First-principles data

crystal	case	theory	remark	¹⁷O QCC (C_Q) [MHz]	quadrupolar asymmetry parameter ηQ
amorphous InGaZnO4 of low density (5.24 g/cm³)	O atom (of a hydroxyl; neighbours In at 2.14 Å (which has 5 O), In at 2.16 Å (5 O), Zn at 2.26 Å (5 O); H at 0.984 Å; 0.98 Å from the defect) at interstitial H (charge +1; as a hydroxyl; nearest metals In at 2.6 Å, Zn at 2.6 Å, Ga at 2.7 Å, In at 2.8 Å and Zn at 2.8 Å)	HSE06 on r²SCAN geometries	such values missed their lab check; a learned potential made the glass	-5.06	0.83